Calculated properties

orthorhombic Au<sub>4</sub>Pd<sub>3</sub>Ca<sub>2</sub> in Fmmm, #69; HSE06 hybrid DFT; theoretical E<sub>gap</sub>: 0.00 eV
CaCuO2 in P21/m; HSE06 hybrid DFT; maximum absolute site-projected moment within Cu spheres: 0.67 μB [experiment: CaCuO2 (P4/mmm): ordered moment 0.51 μB (for Cu)]